Cd4P6ICl in C2, +0.8% biaxial strain in the (010) plane
functional: GGA-PBE
harmonic mean of the directional hole effective masses: 0.535 m0
energy difference ΔE with respect to the unstrained lattice: 0.519 meV atom⁻¹
average of the two in-plane principal stresses (tension taken as positive): 0.557 GPa